Simulation summary

1. TiNb2O3 [P4/mmm], gap: HSE06, wavelength: 310, period: 100, width: 30, height: 150: r²SCAN+U, with independent particles film refractive index at 310 nm 1.71, extinction coefficient k of the film at 310 nm 1.74
2. Nb<sub>7</sub>Ti<sub>2</sub>O<sub>9</sub> [P4/mmm, no. 123], gap: HSE06, wavelength: 310, period: 100, width: 30, height: 150: r²SCAN+U, with independent particles film refractive index at 310 nm 1.68, extinction coefficient k of the film at 310 nm 1.77